Simulation summary

third transition state in the aqueous cleavage of the Si-Sb bond of SiH2(OH)-SbH2 (a cluster model of antimony-doped silicon) by NH2O⁻, 3 further explicit waters, etchant at 1 mol/L, associative path; at this point: H transfer | ωB97M-V/SMD//B3LYP-D4 | IAO atomic charge at the Si centre 1.34 e | intrinsic atomic orbital (IAO) charge of the departing antimony -0.19 e
fourth transition state in the aqueous cleavage of the Si-Si bond of SiH2(NH2)-SiH3 (a cluster model of silicon-rich nitride) by HF2⁻, 3 further explicit waters, etchant at 1 mol/L, associative path; at this point: H transfer | ωB97M-V/SMD//B3LYP-D4 | IAO atomic charge at the Si centre 1.43 e | intrinsic atomic orbital (IAO) charge of the departing silicon 0.03 e
third transition state in the aqueous cleavage of the Si-H bond of Si(OH)3-H by water (helped by NH3), 3 further explicit waters, etchant at 1 mol/L, associative path; at this point: H transfer | ωB97M-V/SMD//B3LYP-D4 | IAO atomic charge at the Si centre 1.91 e | intrinsic atomic orbital (IAO) charge of the departing hydrogen -0.43 e
second intermediate in the aqueous cleavage of the Si-H bond of SiH(GeH3)2-H (a cluster model of SiGe) by OH⁻ with N(CH3)4⁺, 3 further explicit waters, etchant at 1 mol/L, its parts already together, associative path; at this point: with the bond broken and a new group on the center | ωB97M-V/SMD//B3LYP-D4 | IAO atomic charge at the Si centre 0.75 e | intrinsic atomic orbital (IAO) charge of the departing hydrogen -0.50 e | bond order (Wiberg) of the new Si–O linkage 0.79
third intermediate in the aqueous cleavage of the Si-Si bond of SiH3-SiH3 (a cluster model of silicon) by F⁻, 4 further explicit waters, etchant at 1 mol/L, associative path; at this point: with the bond broken and a new group on the center | ωB97M-V/SMD//B3LYP-D4 | IAO atomic charge at the Si centre 1.06 e | intrinsic atomic orbital (IAO) charge of the departing silicon -0.29 e